orthorhombic CuTaO<sub>3</sub> in Pnma, no. 62 was studied in r²SCANh, where its magnetization M equals 0.0 μ_B/atom. Within DFT-r2SCAN, Mn5In2N5 in I4/mmm is found to have a magnetization M of 0.0 μ_B/atom. Within r²SCAN+rVV10, orthorhombic Cs<sub>2</sub>LiAlAs<sub>2</sub> in Ibam, no. 72 is found to have a magnetization M of 0.0 μ_B/atom. Within DFT-r2SCAN, tetragonal Pt<sub>3</sub>Si in I-4, no. 82 is found to have a magnetization M of 0.0 μ_B/atom. Within DFT-r2SCAN, BeGa2SiAs4 in I-4 is found to have a magnetization M of 0.0 μ_B/atom. hexagonal Hf<sub>5</sub>Be<sub>2</sub>C<sub>4</sub> in P6<sub>3</sub>/mmc, no. 194 was studied in DFT-r2SCAN, where its magnetization M equals 0.0 μ_B/atom. orthorhombic ScSbO<sub>3</sub> in Pnma, no. 62 was studied in HSE06+D3, where its magnetization M equals 0.0 μ_B/atom. Within DFT-r2SCAN, hexagonal Ti<sub>10</sub>Ge<sub>3</sub>Si<sub>3</sub> in P-62m, no. 189 is found to have a magnetization M of 0.0 μ_B/atom.